Computed values

Q: What does LDA give for ScInAlN₃ [P3m1] (-0.75% biaxial strain in the (10-10) plane)?
A: The theoretical lowest direct bandgap is 2.125 eV.

Task: estimate the GGA-PBE result for defect chalcopyrite HgGa2Se4 [I-4] (-1.5% uniaxial strain along [001]).
Answer: electron band mass 0.11 m0

Task: estimate the PBE0@PBE result for a 2D slab of BiAsSeTe₂.
Answer: theoretical band gap E_g 1.53 eV

Q: What does LDA give for ScInN2 [C2/m] (remark: doubtful)?
A: The electron band mass is 0.62 m0.

Q: What does r²SCAN give for Pb₃GeS₄ [P4/mmm]?
A: The theoretical lowest direct bandgap is 0.452 eV.

Task: estimate the r²SCAN result for ottemannite Sn2S3 [Pnma] (+3% biaxial strain in the (010) plane).
Answer: harmonic average of the effective mass of holes over crystal directions 0.813 m0

Task: estimate the GGA-PBE result for cubic SrF2 [Fm-3m] (remark: without LO-TO splitting).
Answer: ω_max(Γ) 272 cm^-1
In experiments on SrF2 (Fm-3m), the highest zone-centre phonon is 383 cm⁻¹ (fluorite, 300 K).

Task: estimate the SevenNet-l3i5 (machine-learned potential) result for HgBa₂CoO₄ [P4/mmm] (remark: doubtful: it relaxed to a cell whose proportions differ from the given one's by over 8%).
Answer: lowest zone-center optical phonon frequency (negative if imaginary) 53.75 cm^-1

Task: estimate the MACE-MPA-0 (machine-learned potential) result for ScYN₂ [I4₁/amd].
Answer: lowest zone-center optical phonon frequency (negative if imaginary) 73.87 cm^-1

Task: estimate the GGA-PBE result for NbTi₃O₈ [Immm] (-1% biaxial strain in the (001) plane).
Answer: theoretical band gap E_g 0.00 eV

Task: estimate the GGA-PBEsol result for GaB₂N₃ [Imm2].
Answer: unit-cell parameter a 2.724 Å, b lattice parameter 8.232 Å, c lattice constant 3.963 Å, density 4.984 g/cm^3, average distance from each atom to its closest neighbor 1.621 Å and shortest bond length from N to its first coordination sphere 1.561 Å

Task: estimate the PBE+D3(BJ) result for W₄Se₇S [Cm] (-2% biaxial strain in the (001) plane).
Answer: unit-cell parameter a 25.55 Å, b lattice parameter 3.199 Å, c lattice constant 5.679 Å, density 9.661 g/cm^3, average distance from each atom to its closest neighbor 2.493 Å and shortest bond length from S to its first coordination sphere 2.405 Å